1. BiInTeS2 (P2_1/m): r²SCAN+rVV10 density of states effective mass of holes 2.0 m0, effective density of states in the valence band at 300 K 7.1e+19 cm⁻³, E(VB) − E(VB−1) 0.00 eV
2. C4H8CuN2O6 (P2_1/c): r²SCAN+rVV10 density of states effective mass of holes 10 m0, effective density of states in the valence band at 300 K 8.1e+20 cm⁻³, valence-band separation E_v1 − E_v2 within the VBM spin channel 0.41 eV
3. Tl2TeO3 (P21/c): r²SCAN+rVV10 density of states effective mass of holes 5.6 m0, effective density of states in the valence band at 300 K 3.3e+20 cm⁻³, E(VB) − E(VB−1) 0.00 eV
4. NpO2I (P2_1/m): r²SCAN+rVV10 density of states effective mass of holes 3.8 m0, effective density of states in the valence band at 300 K 1.9e+20 cm⁻³, valence-band separation E_v1 − E_v2 within the VBM spin channel 0.00 eV
5. C4H8CdO6 (P2_1/c): r²SCAN+rVV10 density of states effective mass of holes 5.8 m0, effective density of states in the valence band at 300 K 3.5e+20 cm⁻³, E(VB) − E(VB−1) 0.00 eV
6. Ba(OH)2·H2O (Pmc2_1): r²SCAN+rVV10 density of states effective mass of holes 6.1 m0, effective density of states in the valence band at 300 K 3.8e+20 cm⁻³, E(VB) − E(VB−1) 0.02 eV
7. CaMg2I6 (C2/m): r²SCAN+rVV10 density of states effective mass of holes 1.6 m0, effective density of states in the valence band at 300 K 5.3e+19 cm⁻³, E(VB) − E(VB−1) 0.01 eV
8. CaN2I2 (C2/m): r²SCAN+rVV10 density of states effective mass of holes 3.2 m0, effective density of states in the valence band at 300 K 1.4e+20 cm⁻³, E(VB) − E(VB−1) 0.00 eV
9. CaGeBr4 (C2/m): r²SCAN+rVV10 density of states effective mass of holes 2.3 m0, effective density of states in the valence band at 300 K 8.6e+19 cm⁻³, E(VB) − E(VB−1) 1.07 eV
10. C6H4HgN4S2 (C2/c): r²SCAN+rVV10 density of states effective mass of holes 3.5 m0, effective density of states in the valence band at 300 K 1.6e+20 cm⁻³, E(VB) − E(VB−1) 0.00 eV
11. LiPdCl4 (P-1): r²SCAN+rVV10 density of states effective mass of holes 12 m0, effective density of states in the valence band at 300 K 1e+21 cm⁻³, valence-band separation E_v1 − E_v2 within the VBM spin channel 0.01 eV
12. Hg2AsBr (Pmma): r²SCAN+rVV10 density of states effective mass of holes 1.0 m0, effective density of states in the valence band at 300 K 2.6e+19 cm⁻³, E(VB) − E(VB−1) 0.06 eV